Simulation summary

## low-density a-InGaZnO₄ containing one V_O, ρ = 4.75 g cm⁻³, 168-atom supercell, sample 2
r2SCAN + transition-state theory results
remark: a learned potential made the glass; not checked against measurements
log10 of the defect's diffusivity in cm²/s (charge +2, at 100 °C): -27.0
log10 of the defect's diffusivity in cm²/s (charge +2, at 200 °C): -21.5
log10 of the defect's diffusivity in cm²/s (charge +2, at 300 °C): -18.0
log10 of the defect's diffusivity in cm²/s (charge +2, at 400 °C): -15.4

## quartz (SiO₂) (P3₂21, #154), Re_Si defect, charge -1, spin 2, about C2 symmetry, nucleus: Si with 4 O at 1.57 to 1.63 Å, 3.31 Å from the atom with the most spin, mean of 2 alike
PBEsol on HSE06 geometries results
remark: the ground state is unsure; the isotropic part lacks core polarization
isotropic ²⁹Si hyperfine coupling a: -9.86 MHz
axial ²⁹Si hyperfine coupling b (A∥ = a + 2b): -0.67 MHz

## clean Si(100)-p(2×2) with buckled dimers, reaction Si2H6 → SiH3* + SiH3*, supercell area of 1.18 nm²
r2SCAN+rVV10 results
remark: this method missed its lab check on barriers; a lower path may exist; an approximate top, which may be no true saddle
activation barrier (from the adsorbed state): 0.69 eV
transition-state energy (relative to the separated reactants): 0.05 eV

## unsupported 6-cation-layer HfO₂ (101) slab cleaved from the tetragonal P42/nmc phase, indices for (a, b, c) = (3.6, 3.6, 5.2) Å, 2 H₂O(ads) per 45 Å² on each side
r2SCAN+rVV10 results
remark: not checked against measurements; sensitive to the arrangement of H
magnitude of the difference between its faces' vacuum levels: 0.08 eV
change in ionisation energy from the bare film (from the bulk band edge, mean of both faces): -0.18 eV

## the reaction MoF2* → MoF* + F* on Mo(111)
harmonic transition-state theory on r2SCAN+rVV10//rev-vdW-DF2 results
remark: the same calculation in rev-vdW-DF2 missed its lab check on barriers
log10 of the forward rate constant in s⁻¹ (200 °C): 8.9
log10 of the forward rate constant in s⁻¹ (300 °C): 9.6
log10 of the forward rate constant in s⁻¹ (400 °C): 10.1
log10 of the backward rate constant in s⁻¹ (300 °C, per site at unit coverages): 11.1

## thermal ALD cycle [RuCl₂(CO)₃]2/purge/HI/purge/H₂/purge for Ru growth on Ru(0001), doses: 10 Pa for 2 s then 100 Pa for 10 s then 100 Pa for 10 s, with 5 s purges
a mean-field microkinetic model on rev-vdW-DF2 (worse than guessing on published processes) results
remark: this model missed its lab check; the model has no sink for the precursor's carbon, so any that stays limits growth; no sign that the precursor is stable; the precursor may go on decomposing, so the real window may end far lower; by-products leave only because the model's crowding weakens their binding
highest temperature of the ALD window (scanned from 50 to 400 °C): 300 °C